First-principles data

When gaseous VF (name: vanadium monofluoride) is calculated with ωB97M-V//ωB97X-D3(BJ), the V-centred 4s character of the orbital holding the additional electron in the structurally relaxed anion is 79 %, the fraction of the excess-electron orbital not spanned by the occupied free-atom shells at the anion equilibrium geometry is 16 % and the r_rms (added-electron orbital, anion at its optimized geometry) is 2.6 Å.